First-principles data

* tetragonal SrPt3C (P4mm): PBEsol Debye characteristic temperature from elastic data 264.9 K
* rhombohedral Hf2Au2InGa (R3m), superlattice period 1 + 1: HSE12 electron band mass 0.32 m_0
* tetragonal LaCdSi (I4_1md): PET-MAD-S 1.6 (machine-learned potential) compression modulus 72 GPa
* monoclinic ordered Mg0.5Cd0.5Te (C2/m): AM05 density of states N(E) averaged over approximately E_F ± 0.4 eV 0.344 states/eV per atom
* tetragonal ordered Hf0.5Zr0.5In3 (P4/nmm), superlattice period 2 + 2: PBEsol average volume per atom 21.5 Å3/atom
* delafossite CuScO2 (R-3m): MS2 E_f -2.49 eV atom⁻¹
* Ta2Nb2Mn3Fe (Pmm2), 2 + 2 superlattice: r²SCAN density of states N(E) averaged over approximately E_F ± 0.4 eV 0.487 states/eV per atom, degree of spin polarisation around E_F 34.87 %, max. atomic spin moment m_s 1.560 μ_B
* monoclinic AuAl (P2_1/m): r²SCAN E_f -0.41 eV atom⁻¹ [expt.: AuAl (β): formation enthalpy = -77.4 kJ/mol, or -0.401 eV/atom]